First-principles data

crystal & case & theory & remark & ΔE of fission into supported clusters of size 2 and 2 [eV] \\
\hline
Al_4 on hydroxylated monoclinic HfO2(-111), terminal OH density 2.3 nm⁻², bridging OH density 2.3 nm⁻² & lowest form found, unreacted with the surface & HSE06+D3(BJ)//r2SCAN+rVV10 & the same calculation in r2SCAN+rVV10 missed its lab check; rests on an intact structure that is metastable against reacting with the surface & 1.47 \\